Task: estimate the r²SCAN+rVV10 result for a surface Ni atom (bonded to 4 Si, and to C of the adsorbate; 0.2 Å above the adsorbate-free surface's top heavy atom) beside intact adsorbed Mo(CO)6 on clean (010) face of orthorhombic NiSi (Pnma, shortest axis b) (coverage 0.89 × 10¹⁴ cm⁻²) (remark: the thin slab distorts; the surface is metastable, as it has a lower form; at best metastable, as a reacted form is lower; a bond of the surface opens).
Answer: shortest Ni–Si bond length 2.31 angstrom, distance from Ni to its farthest bonded Si neighbor 2.38 angstrom and r(Ni_surf–C_ads) 1.84 angstrom